crystal, space group, theory, misfit strain ε on Ni(001) (optimal simple match with symmetry preserved) [%]
LiFeO2, P-4n2, r2SCAN+U, 0.4